[r2SCAN meta-GGA] EuIr2B2 (Fddd, No. 70): B 2p orbital occupancy per atom = 2.4, band center ε_2p − EF of occupied B states = -4.37 eV
[r2SCAN meta-GGA] bøgvadite (Na2Ba2SrAl4F20): Ba 5p orbital occupancy per atom = 5.9, barium 5p band centre (filled states only, valence band top at zero) = -8.11 eV, Al 3p orbital occupancy per atom = 0.5, aluminum 3p band centre (filled states only, valence band top at zero) = -3.01 eV, F 2p orbital occupancy per atom = 5.7, fluorine 2p band centre (filled states only, valence band top at zero) = -1.51 eV
[r2SCAN meta-GGA] ScNiPdGa (F-43m, No. 216): Sc 3d orbital occupancy per atom = 1.9, band center ε_3d − EF of occupied Sc states = -2.65 eV, Ni 3d orbital occupancy per atom = 8.9, band center ε_3d − EF of occupied Ni states = -1.81 eV, Pd 4d orbital occupancy per atom = 9.2, band center ε_4d − EF of occupied Pd states = -3.85 eV
[r2SCAN meta-GGA] La10In3Sn3 (P-62m): In 5p orbital occupancy per atom = 2.3, band center ε_5p − EF of occupied In states = -0.93 eV, Sn 5s orbital occupancy per atom = 1.4, band center ε_5s − EF of occupied Sn states = -6.90 eV, Sn 5p orbital occupancy per atom = 2.9, band center ε_5p − EF of occupied Sn states = -1.54 eV
[r2SCAN+U] MnGeF6 (P2_1/c, No. 14): Mn 3d orbital occupancy per atom = 5.1, manganese 3d band centre (filled states only, valence band top at zero) = -1.43 eV, Ge 4s orbital occupancy per atom = 0.5, germanium 4s band centre (filled states only, valence band top at zero) = -9.21 eV, Ge 4p orbital occupancy per atom = 0.7, germanium 4p band centre (filled states only, valence band top at zero) = -6.38 eV
[r2SCAN meta-GGA] YFe4Ga8 (I4/mmm, No. 139): Ga 4p orbital occupancy per atom = 2.2, band center ε_4p − EF of occupied Ga states = -4.09 eV
[r2SCAN+rVV10] Y4SnSe2 (Cmcm, No. 63): Y 4d orbital occupancy per atom = 2.1, band center ε_4d − EF of occupied Y states = -2.45 eV, Sn 5s orbital occupancy per atom = 1.4, band center ε_5s − EF of occupied Sn states = -7.52 eV, Sn 5p orbital occupancy per atom = 3.2, band center ε_5p − EF of occupied Sn states = -2.08 eV
[r2SCAN meta-GGA] ZrRhPtIn (I-4m2, No. 119): Zr 4d orbital occupancy per atom = 2.9, band center ε_4d − EF of occupied Zr states = -3.23 eV, Rh 4d orbital occupancy per atom = 8.4, band center ε_4d − EF of occupied Rh states = -2.83 eV, Pt 5d orbital occupancy per atom = 8.9, band center ε_5d − EF of occupied Pt states = -4.14 eV
[r2SCAN+rVV10] CaHfSe3 (P63/mmc): Hf 5d orbital occupancy per atom = 2.8, Se 4p orbital occupancy per atom = 4.8, band center ε_4p − EF of occupied Se states = -2.82 eV
[r2SCAN+U+rVV10] Cs2CaNiCl6 (R-3m, No. 166): Cs 5p orbital occupancy per atom = 6.0, cesium 5p band centre (filled states only, valence band top at zero) = -6.05 eV, Ni 3d orbital occupancy per atom = 8.2, nickel 3d band centre (filled states only, valence band top at zero) = -2.95 eV, Cl 3p orbital occupancy per atom = 5.7, chlorine 3p band centre (filled states only, valence band top at zero) = -1.37 eV
[r2SCAN meta-GGA] Fr4RhO5 (I4, No. 79): Rh 4d orbital occupancy per atom = 6.6, rhodium 4d band centre (filled states only, valence band top at zero) = -4.50 eV, O 2p orbital occupancy per atom = 5.0, oxygen 2p band centre (filled states only, valence band top at zero) = -1.99 eV
[r2SCAN meta-GGA] LaScNi4Ga2 (P-6m2, No. 187): La 5d orbital occupancy per atom = 2.2, band center ε_5d − EF of occupied La states = -2.32 eV, La 4f orbital occupancy per atom = 0.2, band center ε_4f − EF of occupied La states = -1.64 eV, Sc 3d orbital occupancy per atom = 1.9, band center ε_3d − EF of occupied Sc states = -2.35 eV
[r2SCAN meta-GGA] Mg2CrTiN4 (P2/m, No. 10): Cr 3d orbital occupancy per atom = 4.3, band center ε_3d − EF of occupied Cr states = -2.70 eV, Ti 3d orbital occupancy per atom = 2.2, band center ε_3d − EF of occupied Ti states = -3.62 eV, N 2p orbital occupancy per atom = 4.5, band center ε_2p − EF of occupied N states = -3.22 eV
[r2SCAN+rVV10] C12H16Cl2N2Si (P-1, No. 2): C 2p orbital occupancy per atom = 2.9, carbon 2p band centre (filled states only, valence band top at zero) = -4.43 eV, Cl 3p orbital occupancy per atom = 5.6, chlorine 3p band centre (filled states only, valence band top at zero) = -0.93 eV
[r2SCAN meta-GGA] WCo6Al5 (Cmmm, No. 65): W 5d orbital occupancy per atom = 5.0, band center ε_5d − EF of occupied W states = -3.67 eV, Co 3d orbital occupancy per atom = 8.0, band center ε_3d − EF of occupied Co states = -2.17 eV, Al 3p orbital occupancy per atom = 2.4, band center ε_3p − EF of occupied Al states = -4.22 eV
[r2SCAN meta-GGA] ZrIrPtCu (Pmmm, No. 47): Zr 4d orbital occupancy per atom = 3.0, band center ε_4d − EF of occupied Zr states = -4.05 eV, Ir 5d orbital occupancy per atom = 8.1, band center ε_5d − EF of occupied Ir states = -3.29 eV, Pt 5d orbital occupancy per atom = 8.9, band center ε_5d − EF of occupied Pt states = -4.28 eV